Computed values

With DFT (r2SCAN), we obtain for a (100) slab of BeSiS₃ (P4₂/mcm, tetragonal) a surface energy of 0.36 J/m2.

Calculations on the (21-30) surface of Dy3GaSn4 (P-6) with DFT (r2SCAN) yield a surface energy of 0.79 J/m2.

With DFT (r2SCAN), we obtain for the (100) surface of BeSiAs2 (P-4m2) (remark: may be polar) a surface energy of 1.14 J/m2.

With DFT (r2SCAN), we obtain for a (100) slab of SrLa₂O₄ (I4̄2d, tetragonal) (remark: may be polar) a surface energy of 1.32 J/m2.